With r2SCAN, we obtain for a Ca dopant on a Ga site paired with a Be interstitial in wurtzite gallium(III) nitride (q = +1) a ⟨q_Bader⟩ over 2 N atoms at 3.5 Å from the defect centre of -1.67 e, a ⟨q_Bader⟩ over 2 Ga atoms at 3.8 Å from the defect centre of 1.59 e, a Ga Bader charge (one atom, 3.9 Å from the defect center) of 1.56 e and a N Bader charge (one atom, 4.5 Å from the defect center) of -1.61 e.
With r²SCAN+rVV10//rev-vdW-DF2, we obtain for the reaction Si3H8* → SiH3SiH2* + SiH3* on Ni/Si-terminated NiSi(111) precovered with 1.9 (Cp) per nm² (1.54 nm² cell) (remark: the same calculation in rev-vdW-DF2 missed its lab check on clean surfaces' barriers) a transition-state energy relative to the adsorbed reactant of 0.67 eV, a transition-state energy relative to the separately adsorbed products of 2.36 eV and an ETS relative to the gas-phase reactant of 0.09 eV.
With r²SCAN molecular dynamics, we obtain for one impact of a neutral 25 eV Ar atom on rearranged form of amorphous SiO2 with F (incident along the normal, aimed at a point 0.1 Å from the highest atom, which is F, on a line that passes 0.10 Å from F 0.8 Å above the top and 1.02 Å from Si 0.4 Å below the top, slab at 0 K) (remark: not checked against measurements; the total energy wasn't well conserved; the slab is thin for this impact; one trajectory, not a mean; a learned potential made the glass) a kinetic energy of the reflected argon atom of 0.53 eV and a scattered Ar energy normalized to its incident energy of 2.1 %.
With r²SCAN+rVV10//rev-vdW-DF2, we obtain for the reaction NiCp(NO)* → Ni(cyclo[CCHCHCHCH])(NO)* + H* on Si-terminated NiSi2(111) precovered with 15.6 Ni per nm² (surface cell area 1.15 nm²) (remark: the same calculation in rev-vdW-DF2 missed its lab check on clean surfaces' barriers; it binds differently on the clean surface) a difference in gas-referenced transition-state energy between the covered and clean surfaces (covered − clean) of -1.89 eV.
Calculations on an O atom (of a hydroxyl; neighbours In at 2.17 Å (which has 6 O), In at 2.21 Å (5 O), In at 2.38 Å (6 O); H at 0.971 Å; 0.97 Å from the defect) at interstitial H (charge +1; as a hydroxyl; nearest metals In at 2.7 Å, In at 2.7 Å, In at 2.7 Å, In at 3.2 Å and In at 3.8 Å) in amorphous In2O3 (a-In2O3) with r²SCAN with a full core hole (remark: such values missed their lab check; a learned potential made the glass; the structure isn't a minimum in HSE06) yield an O K-edge absorption onset shift relative to the same atom without the defect of 2.50 eV and an O K-edge XAS spectral centroid relative to that of the same atom in the absence of the defect of 0.97 eV.
With optB88-vdW on rev-vdW-DF2 geometries, we obtain for an ordered monolayer of the amine C12H27N (R-NH2 → RNH2*, R = dodecyl) on pristine (110) face of NiAl (2-molecule cell, 3.46 molecules/nm²) (remark: not checked against measurements) a ΔE_rxn per molecule (vs uncoated surface + gas, negative if favourable) of -2.15 eV.
Calculations on diffusion of the interstitial C along the coincidence interface of Al3Sc(111) with Ta-terminated WC-type TaN(0001) (coincidence-site match of 1:4 surface cells, θ = 0°, TaN strain -1.6%, -1.6%) with PBEsol (remark: the same calculation in r2SCAN missed its lab check; an idealized interface) yield a migration energy along [10-1] of 1.94 eV, a migration energy along [-12-1] of 1.94 eV, a lowest activation energy for migration along the boundary minus that in the bulk of 0.03 eV and a migration barrier in the easiest direction minus the bulk's, plus the segregation energy of -0.69 eV.
With HSE06, we obtain for F on C's site next to vanadium (V, which isn't a vacancy) on Si's site in 4H-SiC [P63mc] (4H polytype, charge -1, spin 3/2, on the hexagonal site of Si and the quasi-cubic site of C, about Cs symmetry, nucleus: F with 1 Si at 1.62 Å and 1 V at 1.97 Å, part of the defect, 1.97 Å from the atom with the most spin) an atomic spin population (Voronoi partitioning) of 0.071 electrons and a l = 1 component of the spin population in the atom's PAW sphere of 0.023 electrons.